When VNi9Sb2 [P4/mmm, no. 123] is calculated with r2SCAN, the principal EFG component Vzz at the V site is 1.03 ×10²¹ V/m², the V-site field-gradient asymmetry parameter is 0.00, the V quadrupolar coupling constant CQ (absolute value) is 1.30 MHz, the highest V NQR frequency is 0.278 MHz, the principal EFG component Vzz at the Sb site is 2.81 ×10²¹ V/m² and the Sb-site field-gradient asymmetry parameter is 0.00. We ran r2SCAN on MgZn(TeO3)2 [C2/c, no. 15] and found that its principal EFG component Vzz at the Mg site is 2.84 ×10²¹ V/m², its Mg-site field-gradient asymmetry parameter is 0.38, its Mg quadrupolar coupling constant CQ (absolute value) is 13.7 MHz, its highest Mg NQR frequency is 4.00 MHz, its principal EFG component Vzz at the Zn site is 5.98 ×10²¹ V/m² and its Zn-site field-gradient asymmetry parameter is 0.34.